According to r2SCAN meta-GGA, AuAl3 (P63/mmc) has a density of states within about 0.2 eV of the Fermi level of 0.430 states/eV per atom.

At the HSE06 hybrid DFT level, Cs2AuSbCl6 (Fm-3m) (on the lattice of Cs2AgSbCl6) shows a calculated smallest direct gap of 2.317 eV.

According to PET-OMat-S (machine-learned potential), cubic lutetium dihydride has a longitudinal speed of sound in a polycrystal of 4.225 km/s, a transverse speed of sound in a polycrystal of 2.504 km/s and an elastic Debye temperature of 376.9 K. In the lab, LuH2 (Fm-3m) shows a Debye temperature of 361 K.

At the DFT (PBEsol) level, TiAl3-type NbGa3 shows a density of states within about 0.2 eV of the Fermi level of 0.160 states/eV per atom, a mean Fermi velocity of 3.503 10⁵ m/s, a Drude plasma energy (mean over directions) of 2.296 eV, a Drude plasma energy (in the basal plane) of 2.224 eV, a Drude plasma energy (along c) of 2.435 eV and a resistivity times mean free path, ρλ (mean over directions) of 45.64 10⁻¹⁶ Ω m².